polar orthorhombic (Pca21) ZrO2 with Sc on 6.25% of the cation sites and compensating vacancies on 1.56% of the O sites, clamped to the polar phase's (001) plane at -2% biaxial strain, in its own lowest orientation, one quasi-random Zr30Sc2O63 cell by r2SCAN+rVV10 (remark: not checked against measurements) => total energy relative to the ferroelectric orthorhombic (Pca2_1) film -25.1 meV per formula unit
Si-substituted ZrO2 with the tetragonal P42/nmc structure and an Si cation fraction of 6.25%, clamped to the polar phase's (001) plane at -1% biaxial strain, in its own lowest orientation, one quasi-random Zr30Si2O64 cell by r2SCAN+rVV10 (remark: this method missed its lab check; the tetragonal cell is distorted, and is tetragonal only on average) => total energy relative to the ferroelectric orthorhombic (Pca2_1) film -44.0 meV per formula unit